First-principles data

rev-vdW-DF2 run on CH₃ on Cl/Rh(111) at an Cl precoverage of 6.0 atoms/nm², in-plane cell area 1.01 nm² finished: shortest bond from adsorbate C to surface Rh = 2.09 Å, C-H bond length within the adsorbate = 1.10 Å